DFT results

Calculations on Mn substituting for Zr (8-fold site) in Zr3GeO8 (I-42m) (1 in 6) with DD-PBE0 yield a calculated HOMO-LUMO gap of 1.850 eV, a total magnetization of the cell of 3 μ_B and a highest spin moment of any atom of 3.162 μ_B.
Calculations on an In_Si center in Cs2SiF6 (Fm-3m) (1 of 4 replaced) with BEEF-vdW yield a total magnetization of the cell of 0.997 μ_B and a highest spin moment of any atom of 0.107 μ_B.
Calculations on ordered Zr0.5Ti0.5Te2 (C2/m) with rev-vdW-DF2 yield an electronic density of states near the Fermi level (within about 0.4 eV) of 0.455 states/eV per atom.
Calculations on a P_Bi center in Cs2AuBi (Cmcm) (1 of 8 replaced) with PET-OMat-S (machine-learned potential) yield a ΔE_sub of -0.05 eV.
Calculations on a neutral Pd_Co center in V6CoPd (Pm-3) (pure-element reservoirs, 32-atom supercell) with DFT-PBEsol yield a ΔE_f of 0.07 eV.
With HSE06+D3(BJ), we obtain for a freestanding sheet of α-As (4L) a calculated band gap of 0.00 eV. When bulk As (grey amorphous) is measured, the band gap is 1.2 eV (300 K).
Calculations on TiPdNiSn (F-43m) with DFT-PBEsol yield a ΔH_f of -0.53 eV atom⁻¹.
With GW (G0W0@r2SCAN), we obtain for a Te_Br center in C2NH8Br (P21/m) (1 of 4 replaced) a calculated largest energy gap near the Fermi level of 3.357 eV and a calculated HOMO-LUMO gap of 2.735 eV.
With WC, we obtain for the (11-20) face of MoRu2Co (P-6m2) (5.4-Å-thick slab) (remark: doubtful: it includes the strain energy of another functional's geometry) a surface formation energy of 3.18 J m-2.
With optB86b-vdW, we obtain for KIn2ClBr2 (I4/mmm) an effective mass of electrons of 0.31 m_0.
Calculations on the (100) face of ordered HgSe0.5Te0.5 (Pmn21) (9.0-Å-thick slab) with DFT-PBEsol yield an ionization energy of 5.08 eV.
With DFT (r2SCAN), we obtain for an Al_Ga center (site 3 of 3) in FeIr6Ga5 (C2/m) (1 of 10 replaced) an a of 7.380 Å, a unit-cell parameter b of 12.82 Å, a length of lattice vector c of 4.270 Å, an average nearest-neighbor distance at the 8-coordinate dopant site of 2.608 Å and a change in average atomic volume of -0.246 %.
Calculations on HfV (Pm-3m) with MN15-L yield an electronic density of states near the Fermi level (within about 0.4 eV) of 0.534 states/eV per atom, a spin polarization near the Fermi level of -76.24 % and a highest spin moment of any atom of 2.223 μ_B.
With vdW-DF-cx, we obtain for a Ge_Al center (12-fold site) in TiPtAl5 (P4/mmm) (1 of 20 replaced) an electronic density of states near the Fermi level (within about 0.4 eV) of 0.507 states/eV per atom.
With DFT-PBEsol, we obtain for the (11-20) face of Ti2RhN (R-3m) (4.4-Å-thick slab) an electron work function of 3.82 eV.
With DFT (r2SCAN), we obtain for Sr2Rh3Sn (R-3m) an a of 5.796 Å and a length of lattice vector c of 12.73 Å.
With hybrid DFT (HSE06), we obtain for the (010) face of VPd11 (Cmmm) (17.4-Å-thick slab) an electronic density of states near the Fermi level (within about 0.2 eV) of 0.734 states/eV per atom.
Calculations on Y substituting for Sr in Ba2SrB2O6 (R-3m) (1 in 4) with hybrid DFT (HSE06) yield a calculated largest energy gap near the Fermi level of 4.994 eV and a calculated HOMO-LUMO gap of 0.000 eV.
With TM, we obtain for the (001) face of YbPtGe (Pnma) (3.7-Å-thick slab) an electron work function of 3.01 eV.
Calculations on the (010) face of LaY2Ni4Zn2 (C2/m) (8.2-Å-thick slab) with vdW-DF3-opt1 yield an electron work function of 3.58 eV.
With r2SCAN+D3(BJ)-ATM, we obtain for a neutral V_Na center (site 2 of 2) in Na2ScAgF6 (R3) (calculated in a cell of 30 atoms) a total magnetization of the cell of 1 μ_B and a highest spin moment of any atom of 0.571 μ_B.
Calculations on Cd substituting for Cu in BaCuBi (P-6m2) (1 in 8) with r2SCAN+SOC yield an electronic density of states near the Fermi level (within about 0.4 eV) of 0.361 states/eV per atom.
With DFT (r2SCAN), we obtain for a Ca_Mg center (site 1 of 2) in Mg2WMoO6 (R3) (1 of 8 replaced) an a of 5.222 Å, a length of lattice vector c of 14.11 Å, an average nearest-neighbor distance at the 6-coordinate dopant site of 2.324 Å and a change in average atomic volume of 1.891 %.
With rev-vdW-DF2, we obtain for Te6As7P (Pm) a D_calc of 6.133 g/cm3, a nearest-neighbor distance averaged over all atoms of 2.739 Å, an a of 6.922 Å, a unit-cell parameter b of 4.009 Å, a length of lattice vector c of 13.10 Å and a cell angle beta (conventional cell) of 100.4 deg.